DFT results

Q: What does DFT-r2SCAN give for Ag12Mo4O17 in P2/m?
A: The volume is 14.9 Å³ per atom.

Task: estimate the r2SCAN+rVV10 result for Ba12MoZnSn3P11 in P1.
Answer: shear modulus 21 GPa and Young's modulus 54 GPa

Task: estimate the r2SCAN+rVV10 result for Mg3VS4 in R-3m.
Answer: density 3.07 g/cm³, energy above competing phases 16 meV/atom and cohesive energy 4.43 eV/atom

Task: estimate the DFT-r2SCAN result for the (123) Zr5In7Ga5Sn3 surface in I4/m.
Answer: surface energy 0.81 J/m²

Task: estimate the DFT-r2SCAN result for NaLi2NbSi4O12 in P2/c.
Answer: bulk modulus 79 GPa

Task: estimate the DFT-r2SCAN result for Ir9Si5 in P-3m1.
Answer: density 15.30 g/cm³, energy above competing phases 18 meV/atom, cohesive energy 6.84 eV/atom and states at Fermi level 0.64 per eV per atom

Task: estimate the r2SCAN+rVV10 result for the (0001) facet of molybdenum dioxide (MoO2) in P63/mmc.
Answer: ionization potential 6.65 eV

Task: estimate the the study of a defect in DD-RSH-CAM (with r2SCAN+rVV10's lattice and size correction) result for a H_i center in SrBi2O2F4 in I4/mmm.
Answer: interstitial hydrogen's donor level below the conduction-band bottom, by DD-RSH-CAM 1.38 eV, defect's acceptor level by DD-RSH-CAM, above the valence-band top 4.14 eV, defect's deepest level by DD-RSH-CAM, from the nearer band edge 1.38 eV and formation energy of interstitial H⁺ at the valence-band top, from H2 gas, by DD-RSH-CAM -2.65 eV